{"compound": "Li2NbO3", "space_group": "C2/m", "system": "substitutional vanadium on the Nb site, 1-in-6 replacement", "method": "GGA-PBEsol", "remark": "doubtful: two programs disagree under PBEsol", "largest spin moment on one atom [μB]": 1.320}
{"compound": "Rb2PdF2Cl2", "space_group": "Pmm2", "system": "neutral F vacancy (V_F), 28-atom supercell, elemental reference states", "method": "r2SCAN meta-GGA", "formation energy [eV]": 4.13}
{"compound": "ZrPd2Si2", "space_group": "Cmc21", "system": "neutral Zr vacancy, 30-atom cell", "method": "HSE06 hybrid DFT", "density of states within about 0.4 eV of the Fermi level [states/eV per atom]": 0.327}
{"compound": "BaPd2Al5", "space_group": "Immm", "method": "MACE-MPA-0 (machine-learned potential)", "formation energy [eV/atom]": -0.60}
{"compound": "Nb12AlSi5C6", "space_group": "P-62m", "method": "r2SCAN meta-GGA", "formation energy [eV/atom]": -0.63}
{"compound": "HfNiAuAl", "space_group": "P-3m1", "system": "(10-10) surface, 7.3 Å film", "method": "r2SCAN meta-GGA", "work function [eV]": 4.11}
{"compound": "HfCuSn", "space_group": "I4/mmm", "system": "Pb substituting for Sn, 1 in 10", "method": "HSE06 hybrid DFT", "substitution energy [eV]": 0.84}
{"compound": "In2GaP2Sb", "space_group": "Cm", "system": "Sn substituting for In (next to 3 P and 1 Sb), 1 in 12", "method": "PBEsol+D3", "remark": "doubtful: it includes the strain energy of another functional's geometry", "substitution energy [eV]": 0.84}
{"compound": "NbVW2O10", "space_group": "C2", "method": "r2SCAN meta-GGA", "net magnetic moment [μB/atom]": 0.14}
{"compound": "Cs4TeHI(100)", "space_group": "I4mm", "system": "slab thickness = 11.3 Å", "method": "r2SCAN meta-GGA", "surface energy [J/m2]": 0.17}
{"compound": "Ag2TcBr6", "space_group": "R-3", "system": "2D form, 1 layer thick", "method": "rVV10", "cleavage energy [J/m2]": 0.35}
{"compound": "Tl3BS3", "space_group": "P21/m", "method": "vdW-DF-cx", "calculated widest gap near the Fermi level [eV]": 1.093, "calculated gap between filled and empty levels [eV]": 1.093}
{"compound": "CaAuCu4", "space_group": "F-43m", "method": "OFR2", "density of states within about 0.4 eV of the Fermi level [states/eV per atom]": 0.409}
{"compound": "wurtzite magnesium telluride", "system": "substitutional Ir on the Mg site (Ir_Mg), doped with 6.25% iridium", "method": "PBEsol+SOC", "net spin moment of the cell [μB]": 2.918, "largest spin moment on one atom [μB]": 1.456, "largest orbital moment on one atom, in size [μB]": 0.599}
{"compound": "MoRu6(100)", "space_group": "C2/m", "system": "slab thickness = 8.4 Å", "method": "optB86b-vdW", "work function [eV]": 4.65}
{"compound": "Hf3TiS2Se6", "space_group": "C2/m", "method": "HSE06+D3", "calculated smallest direct gap [eV]": 0.870}